Simulation summary

hexagonal KAlSn (P6<sub>3</sub>/mmc) was studied in DFT-r2SCAN, where its net moment equals 0.00 μB/atom.

Within DFT-r2SCAN, cubic Rh<sub>2</sub>TiGa (Fm-3m) is found to have a density of 9.56 g/cm³, an energy above competing phases of 36 meV/atom, a cohesive energy of 5.52 eV/atom and a states at Fermi level of 0.73 per eV per atom.

rhombohedral CdInAsS (R3m) was studied in r2SCAN+rVV10, where its calculated Kane energy of the transition across the least direct gap equals 6.33 eV and its calculated height of the onset of absorption above the band gap equals 0.15 eV.

Within DFT-HSE06, Li3HS (Pm-3m) is found to have a calculated band gap of 5.29 eV.

CaNb2WSe6 (P-62m) was studied in DFT-r2SCAN, where its density equals 6.27 g/cm³, its energy above competing phases equals 7 meV/atom and its cohesive energy equals 4.97 eV/atom.

Hg3As2O6 (P-31m) was studied in DFT-r2SCAN, where its net moment equals 0.00 μB/atom.

tetragonal MgBeSe<sub>2</sub> (I-42d) was studied in DFT-HSE06, where its calculated least direct gap equals 3.62 eV.

orthorhombic Mg<sub>2</sub>WMo<sub>2</sub>O<sub>8</sub> (Cmc2<sub>1</sub>) was studied in r2SCAN with independent particles and HSE06's gap, at 589 nm, where its birefringence at 589 nm, if that lies below the direct gap equals 0.772 and its refractive index at 589 nm, if that lies below the direct gap equals 2.63.